Computed values

Task: estimate the r2SCAN+rVV10 result for tetragonal In3Pt2Rb (P4/nmm).
Answer: crystal density 9.07 g/cc, E_coh 3.96 eV/atom and D(EF) 0.37 per eV per atom

Task: estimate the DFT-r2SCAN result for HfTi2Al (I4/mmm).
Answer: crystal density 6.97 g/cc, E_coh 5.05 eV/atom and D(EF) 1.071 per eV per atom

Q: What does r2SCAN+rVV10 give for the (112) facet of orthorhombic CoWP (Pnma) (non-spin-polarized)?
A: The E_surf is 2.32 J m⁻².

Task: estimate the DFT-r2SCAN result for the (010) facet of monoclinic K4P2O6·4H2O (Cc) (remark: perhaps lowered by a distortion).
Answer: E_surf 0.37 J m⁻²

Task: estimate the DFT-r2SCAN result for orthorhombic IrSnBr5 (Pnma) (non-spin-polarized).
Answer: crystal density 4.62 g/cc and E_coh 3.03 eV/atom

Task: estimate the r2SCAN+rVV10 result for the (001) facet of triclinic N2O7S3F6 (P1).
Answer: E_surf 0.13 J m⁻²

Q: What does DFT-r2SCAN give for the (101) facet of tetragonal Cu4NiGe (P4/nmm)?
A: The E_surf is 1.65 J m⁻².

Q: What does DFT-r2SCAN give for orthorhombic ZnCu2SrSe3 (Pnma)?
A: The calculated band gap is 0.73 eV.

Task: estimate the r2SCAN+rVV10 result for the (001) surface of BiIn3Te4 (I4/mmm).
Answer: E_surf 0.36 J m⁻²

Task: estimate the r2SCAN+rVV10 result for rhombohedral ordered In0.8Al0.2As (R3m).
Answer: crystal density 5.29 g/cc, formation energy with respect to competing phases 16 meV per atom and E_coh 3.35 eV/atom

Task: estimate the r2SCAN+rVV10 result for tetragonal AlLa5BaO2Te (P4/mmm).
Answer: calculated band gap 0.00 eV

Task: estimate the DFT-r2SCAN result for Fe7Pd6 (Pbam).
Answer: cell volume per atom 13.5 Å³ per atom